First-principles data

In2Al4As3Sb3 in P3m1, Sb_In^0 defect (next to 4 As), relative to the pure elements, supercell of 48 atoms by DFT (r2SCAN) (remark: doubtful: it includes the strain energy of another functional's geometry) → ΔE_f 2.26 eV